First-principles data

transition-state theory on rev-vdW-DF2//r²SCAN+rVV10 predicts that (2,4-dimethylpentadienyl)(ethylcyclopentadienyl)ruthenium adsorbed on a-SiO₂ (4.1 OH/nm²) (1.45 nm² of surface per supercell) (remark: not checked against measurements; one patch of a glass that a learned potential made; the slab has a lower form) has an Arrhenius activation energy of molecular desorption at 250 °C of 0.99 eV, a common logarithm of k_des in s⁻¹ for the molecularly adsorbed species leaving intact at 150 °C of 6.4, a common logarithm of k_des in s⁻¹ for the molecularly adsorbed species leaving intact at 250 °C of 8.6, a common logarithm of k_des in s⁻¹ for the molecularly adsorbed species leaving intact at 350 °C of 10.2 and a common logarithm of k_des in s⁻¹ for the molecularly adsorbed species leaving intact at 450 °C of 11.2.

B2GP-PLYP-D3(BJ)//ωB97X-D3(BJ) gives the gas-phase dissociative electron attachment e⁻ + InCl(OtBu) → In(OtBu)⁻ + Cl (remark: not checked against measurements) a 0 K thermochemical threshold energy of 1.86 eV.

B2GP-PLYP-D3(BJ)//ωB97X-D3(BJ) gives dissociative electron attachment to gas-phase RuF₃(OH) yielding F⁻ and RuF₂(OH) (remark: not checked against measurements; a ground state's spin is unsure) a 0 K thermochemical threshold energy of 0.11 eV.

RPBE on r²SCAN geometries predicts that slip by 1/3[112̄0] on the (0001) plane in TiB₂ (titanium diboride) in #191 (slip between atomic layers separated by 1.61 Å) (remark: not checked against measurements) has an unstable stacking-fault energy, relaxed only along the normal of 3503 mJ/m².

DFT (r2SCAN) predicts that a free-standing 0.59 nm thick (001) film of NbAs in I41md (4 atomic layers, unlike faces with the top one Nb-terminated, with 8.3 O atoms/nm² adsorbed in an ordered layer on the top face) has an electronic density of states D(EF) per atom of the conducting material of 0.343 states/(eV atom).

DFT (r2SCAN) predicts that an O atom (bonded to 1 In and 2 Ga; 3.19 Å from the defect) at interstitial H (charge -1; as H on metal; nearest metals In at 1.8 Å, Ga at 2.1 Å, In at 2.3 Å, Ga at 3.3 Å and In at 3.4 Å) in amorphous In-Ga oxide (In:Ga = 1:1) (remark: not checked against measurements; a learned potential made the glass; usually not the lowest form at this charge; without the cell's charged background, about 0.2 eV higher per unit of positive charge; with the core hole its sign may differ) has a ΔEB(O 1s, initial state) with respect to the pristine-film O average of -0.44 eV and a defect-induced initial-state shift in the O 1s binding energy of the same atom of -0.02 eV.

PBE0-D3(BJ)//ωB97X-D3(BJ) gives the post-reaction complex for the gas-phase ligand metathesis NbI₅ + AlCl₃ → NbClI₄ + AlCl₂I (in the singlet electronic state) (remark: not checked against measurements) a 298 K enthalpy referenced to the isolated reactants of -95.5 kJ mol⁻¹.

ωB97M-V//r²SCAN+rVV10 predicts that GaMe3 adsorbed on bare Si(100), with buckled dimers (p(2×2)) (coverage 0.85 per nm², intact) (remark: the same calculation in r2SCAN+rVV10 missed its lab check; at best metastable, as a reacted form is lower in r2SCAN+rVV10) has an adsorption energy E_ads (negative = exothermic) of -0.52 eV.

LC-ωPBE-D3(BJ)/SMD//B3LYP-D4 gives the aqueous cleavage of the Si-O bond of SiF3-OSi(CH3)3 (a cluster model of a silylated oxide or low-k film) by HF (1 M etchant, 3 more waters treated explicitly, associative channel) (remark: this method missed its lab check; the change with temperature is unreliable) a log10 of the Eyring rate constant per bond (s⁻¹) at 80 °C and 1 M etchant of 4.5.

rev-vdW-DF2//r²SCAN+rVV10 predicts that the etch step CCl4(g) → CCl3 (on 2 Pd) + Cl (on 3 Pd), where the CCl3 is held only through its Cl, with no bond from its C to the surface (CCl4 breaking its C-Cl bond) on bare Pd(111) (1.05 nm² cell) (remark: not checked against measurements; a far lower form of the product probably exists; its electronic state is in doubt) has a ΔE from the separated reactants to the product of -0.75 eV.

r²SCAN+rVV10 predicts that an adatom of Au on free-standing monolayer MoS2 (2H) under 2% biaxial compression (remark: not checked against measurements) has an E_form (neutral, fcc Au reference) of 2.78 eV.

r²SCAN+rVV10//rev-vdW-DF2 predicts that the reaction CCHCHCHCHC* → CHCHCHC* + CHC* on Si-terminated Mo3Si(110) (remark: not checked against measurements) has a reaction energy E_rxn, non-interacting separate adsorbates of 0.23 eV.

HISS gives vacant O site near the boundary between non-crystalline ZrO₂ and non-crystalline Al₂O₃ (distance to interface 1 = 3.0 Å, in a-Al₂O₃, Al coordination number 3) (remark: one site in one model; the glass itself may hold the carrier; not converged with the cell's size; a lower structure may be missing; the same calculation in HSE06 missed its lab check) a trap energy ET − EV for the +2/0 transition, with respect to the a-ZrO₂ valence band of 5.07 eV.

transition-state theory on ωB97M-V//r²SCAN+rVV10 predicts that H2 adsorbed on hydroxylated monoclinic ZrO2(-111), with 4.5 bridging OH per nm², carrying the product of O-H* + Ru(tmm)(CO)3 → O-Ru(CO)3(tmm·H)* (1.33 nm² surface unit cell, gas-phase pressure of 10 Pa) (remark: not checked against measurements) has a log10 of the equilibrium fractional coverage by the intact molecule at 250 °C, ignoring reactions of -8.1.

DFT (r2SCAN) predicts that an In atom (neighbours O at 2.03, 2.08, 2.11, 2.13 and 2.16 Å; nearest metal Ga at 2.85 Å; 4.74 Å from the defect) at an O vacancy holding one H (charge 0; as H on metal; the missing O was bonded to 1 In, 1 Ga and 1 Zn; nearest metals Ga at 1.7 Å, In at 1.8 Å, Zn at 2.1 Å, Ga at 3.5 Å and Zn at 3.6 Å) in amorphous InGaZnO_x (In/Ga/Zn molar ratio 1/4/1) (remark: not checked against measurements; a learned potential made the glass; it may ionize in a larger cell; this method's Ga and In couplings were 30 to 70% too small in two measured radicals; the isotropic part lacks core polarization; this form is never the stable one in HSE06) has an A_iso(¹¹⁵In) of 92.1 MHz, a ¹¹⁵In hyperfine coupling tensor principal component (smallest in magnitude) of 89.3 MHz, an A_mid(¹¹⁵In) (hyperfine principal value of intermediate magnitude) of 89.8 MHz and a principal ¹¹⁵In hyperfine coupling constant of greatest magnitude of 97.2 MHz.

ωB97M-V//ωB97X-D3(BJ) gives the gas-phase dissociation WCl5(NEtMe)⁻ → WCl4(NEtMe) + Cl⁻ (remark: not checked against measurements; far from the other functionals) a D(0 K) of 2.29 eV.

DFT (r2SCAN) predicts that H_i in a-Ga-Zn-O (Ga:Zn = 1:1) (charge 0, H coordinated by 2 Zn (1.67 Å, 1.90 Å), nearest-neighbour O of H at 2.24 Å) (remark: a learned potential made the glass) has a Bader charge of the hydrogen atom of -0.17 e.

CCSD(T)//PBE0-D3(BJ) predicts that the gas-phase reaction Al(OiPr)3 + H2S → Al(OiPr)2(SH) + iPrOH (remark: not checked against measurements; the saddle lies below the separated products; the reactants first form a complex; the barrier from the reactants' complex may be much higher) has a one-step activation enthalpy at 298 K relative to the separated reactants of -19.2 kJ mol⁻¹.

HSE06 on r²SCAN geometries predicts that an O atom (bonded to 1 Ga and 2 Zn; 2.79 Å from the defect) at interstitial H (charge +1; as a hydroxyl; nearest metals Zn at 2.4 Å, In at 2.5 Å, Zn at 2.6 Å, In at 2.7 Å and Ga at 3.0 Å) in amorphous In-Ga-Zn oxide (In:Ga:Zn = 4:2:3) (remark: such values missed their lab check; a learned potential made the glass) has a C_Q(¹⁷O) of 4.79 MHz.

HISS gives near-interfacial V_O defect with one N atom added, a-HfO₂ on a-In₃GaZn₂O₈ (distance from interface 2 into the amorphous In₃GaZn₂O₈: 0.5 Å) (remark: one site in one model; not checked against measurements) a N binding energy at fixed charge state q = +1 (free-atom reference, positive = bound) of 4.27 eV and a N binding energy at fixed charge state q = 0 (free-atom reference, positive = bound) of 4.37 eV.

ωB97M-V//ωB97X-D3(BJ) gives the gas-phase dissociative electron attachment e⁻ + AlCl2(OPh) → AlCl(OPh) + Cl⁻ (remark: not checked against measurements) a 0 K thermochemical threshold energy of 1.51 eV.

r²SCAN+rVV10 gives the etch step *NiF + *F → NiF2(g) (the Ni is an adatom, and takes F from the terrace) on NiAl(110), terrace coverage 4.3 F/nm² (periodic surface cell, 0.92 nm² in area) (remark: not checked against measurements) an energy change of the surface reaction up to the adsorbed products, without desorption of -0.10 eV and an E(adsorbed product, lowest form found) − E(reactant state) of -0.34 eV.

DFT (r2SCAN) predicts that O at the coincidence interface of Cu(111) with N-terminated TiN(111) (one solute atom per 0.66 nm², matched at 4:3 surface cells, rotated by 30°, TiN strained by -2.4% and -2.4%) (remark: not checked against measurements; an idealized interface, with no sites tried inside the TiN) has a lowest segregation energy, referenced to an interstitial site in bulk Cu (negative values favour segregation) of -0.40 eV.

DFT (r2SCAN) gives a Zn atom (neighbours O at 1.96, 2.00 and 2.09 Å; H at 1.64 Å; nearest metal Zn at 2.81 Å; 1.64 Å from the defect) at an O vacancy holding one H (charge 0; as H on metal; the missing O was bonded to 1 In and 2 Zn; nearest metals Zn at 1.8 Å, Zn at 1.8 Å, In at 2.6 Å, Ga at 3.3 Å and Ga at 3.7 Å) in amorphous InGaZnO_x (In/Ga/Zn molar ratio 1/2/1) (remark: not checked against measurements; a learned potential made the glass; the isotropic part lacks core polarization; this form is never the stable one in HSE06) an a_iso(⁶⁷Zn) of 47.2 MHz, a principal ⁶⁷Zn HFCC (smallest in magnitude) of 45.2 MHz, an intermediate-magnitude principal value of the ⁶⁷Zn hyperfine tensor of 45.7 MHz and a largest-magnitude ⁶⁷Zn A-tensor principal component of 50.7 MHz.